Computed values

* adsorbate-free W(110), surface W atom (bonded to 10 W, and to Si of the adsorbate; level with the adsorbate-free surface's top heavy atom) beside reacted Si2Cl6 (split into ClSi (on W), Cl2Si (on W) and 3 × Cl (on W)), coverage = 0.88/nm2: r2SCAN ΔSCF on r2SCAN+rVV10 geometries (remark: its lab check passed, but had no case like this; other products may be lower) W 4f7/2 XPS peak position on a Fermi-referenced binding-energy scale calibrated with one measured line 31.08 eV, ΔBE(W 4f7/2) vs. the substrate peak -0.32 eV, W 4f7/2 initial-state shift vs. the substrate line -0.24 eV, W 4f7/2 XPS shift due to final-state effects, measured from the substrate's own peak -0.08 eV